Compound  Symmetry  Theory  Total magnetic moment per atom [Bohr magnetons per atom]
tetragonal HfV2N  P4/nmm, tetragonal  r²SCAN  0.0